r²SCAN gives TaNiPt$_{2}$ (space group Pmmn) (remark: metallic, and in good metals electrons carry most of the heat) a bulk over shear modulus of 2.72, a longitudinal sound speed of 4.73 km/s, a transverse sound speed of 2.35 km/s, a mean sound speed of 2.64 km/s, a Debye temperature of 322 K and a minimum lattice thermal conductivity of 0.88 W/(m K).
r²SCAN gives Rh$_{4}$ZnAl$_{3}$ (space group Pmmm) (remark: metallic, and in good metals electrons carry most of the heat) a bulk over shear modulus of 1.85, a longitudinal sound speed of 6.43 km/s, a transverse sound speed of 3.60 km/s, a mean sound speed of 4.01 km/s, a Debye temperature of 505 K and a minimum lattice thermal conductivity of 1.4 W/(m K).
r²SCAN gives BiAlF$_{6}$ (space group R$\bar{3}$) a bulk over shear modulus of 0.88, a longitudinal sound speed of 3.17 km/s, a transverse sound speed of 2.13 km/s, a mean sound speed of 2.33 km/s, a Debye temperature of 289 K and a minimum lattice thermal conductivity of 0.72 W/(m K).
r²SCAN predicts that Ti$_{5}$NbBi$_{2}$ (space group I4/mmm) (remark: metallic, and in good metals electrons carry most of the heat) has a bulk over shear modulus of 2.03, a longitudinal sound speed of 4.79 km/s, a transverse sound speed of 2.62 km/s, a mean sound speed of 2.92 km/s, a Debye temperature of 326 K and a minimum lattice thermal conductivity of 0.79 W/(m K).